DFT results

[RPA, on RPBE's structures] (001) ordered Mg0.5Zn0.5HfAl4 surface in Pmmm, sites: 1: ΔE_H* (RPA) = 0.02 eV, ΔE_N* (RPA) = -1.29 eV, RPA adsorption energy difference ΔE_H* − ΔE_N* = 1.31 eV
[r2SCAN+U+rVV10] Ni(NO3)2 in P-1, (001) surface: surface energy σ = 0.13 J m⁻²
[r2SCANh] CuZn26O27 in I4/mmm (remark: the magnetic order is undecided): net spin moment = 0.02 μB per atom
[DD-RSH-CAM with spin-orbit coupling] Ba2GaSbO6 in Fm-3m: calculated lowest direct band-to-band transition energy minus band gap in DD-RSH-CAM = 0.00 eV
[r2SCAN+rVV10] Na5InC12(BH4)2 in P2_1/m: shear modulus G = 44 GPa, Young's modulus E = 107 GPa
[r2SCAN] La2NTe in P4/nmm: E_form = -1.72 eV/atom
[r2SCAN] TaNb2Ga2C2 in P6_3/mmc: net spin moment = 0.00 μB per atom
[r2SCAN+U+rVV10] Ba2Ca5AgW8O32 in P1: E_form = -2.62 eV/atom